DFT results

We ran DD-r2SCAN on a La substitutional on Hf in m-HfO$_{2}$ (total spin moment of 2 μB in the +1 charge state and 1 μB in the 0 charge state) (remark: the same atoms are lower as another defect; such values missed their lab check) and found that its effective phonon energy at charge +1, +1/0 configuration coordinate is 32 meV, its Franck–Condon relaxation energy in charge state 0 after a vertical transition from charge state +1 is 1.48 eV, its Huang–Rhys factor on the q = 0 potential energy surface, starting from the q = +1 structure is 40, its effective phonon energy at charge 0, +1/0 configuration coordinate is 33 meV and its free-to-bound emission linewidth at 0 K (electron capture in charge state +1) is 0.63 eV.